Within PET-OMAD-S (machine-learned potential), Ir2AlSc in P4/mmm, No. 123 (remark: doubtful: the cell and its end members may not have kept one structure) is found to have a ΔH_mix relative to ScIr (Pm-3m) and AlIr (Pm-3m) of -5.691 meV/atom.